Calculated properties

LiScTi2O6 (R3)
functional: r2SCAN
atomic volume: 11 Å3/atom

Mg<sub>4</sub>Ir<sub>7</sub>Ge<sub>6</sub> (Im-3m)
functional: r2SCAN
⟨γ⟩_Wulff: 1.59 J/m2
flatness of the equilibrium crystal habit: 1
elongation of the Wulff polyhedron: 1
sphericity Ψ of the equilibrium particle shape: 0.97
E<sub>form</sub> (5 nm NP): -0.295 eV/atom

CsSc<sub>3</sub>O<sub>5</sub> (P-6m2)
functional: r2SCAN+rVV10
B<sub>0</sub>: 136 GPa

MnGaN<sub>2</sub> (I-42d)
functional: r2SCAN
density: 5.53 g/cm³
decomposition energy (negative if stable): 192 meV atom⁻¹
cohesion energy: 4.34 eV/atom
density of states at the Fermi energy: 0.14 per eV per atom